Ag₃NbS₃Se (No. 160) | PBEsol | mh* (harmonic average over directions) 0.676 mₑ | Voigt–Reuss–Hill shear modulus 14.24 GPa | Young's modulus (Voigt–Reuss–Hill average) 36.72 GPa | elastic modulus C11 48.36 GPa | elastic modulus C12 18.04 GPa
Au2CuSb4 (R-3m) | HISS (remark: doubtful: the k-mesh, or the interpolation on it, may be too coarse) | average DOS within approximately ±0.2 eV of the Fermi level 0.312 states/eV per atom
Hf₃PtS₂Se₆ (No. 10) | HSE06+D3 | volume 23.9 Å³/atom
LaAlF₆ (No. 225), uniaxial [110] strain of +2% | HSE06 (remark: doubtful) | mh* (harmonic average over directions) 5.738 mₑ
CsNaOsO₄ (No. 82), uniaxial [001] strain of +1% | SCAN+rVV10 | calculated minimum direct band gap 1.381 eV
CaPd4O8 (R-3m), +1.5% biaxial strain in the (0001) plane | r2SCAN | lattice constant a 6.282 angstrom | lattice parameter c 16.32 angstrom | crystal density 5.302 g/cc | mean nearest-neighbour distance 2.075 angstrom | shortest O–neighbor distance in the first coordination shell 2.030 angstrom | maximum distance from O to its first-shell neighbors 2.178 angstrom
CeCoNiAs₂ (No. 129) | r2SCAN (remark: doubtful) | average DOS within approximately ±0.2 eV of the Fermi level 0.646 states/eV per atom
Mo3S2Se4 (Cm) | rev-vdW-DF2 | mh* (harmonic average over directions) 0.898 mₑ